* Pd2AlSn4 in R-3m: r2SCAN imaginary part of the interband dielectric function at 0.5 eV 75, imaginary part of the interband dielectric function at 0.75 eV 82, imaginary part of the interband dielectric function at 1 eV 45, imaginary part of the interband dielectric function at 1.25 eV 35, imaginary part of the interband dielectric function at 1.5 eV 30, imaginary part of the interband dielectric function at 2 eV 35
* Zr3Co4Ga2 in C2/m: r2SCAN atomic volume 15.6 Å³/atom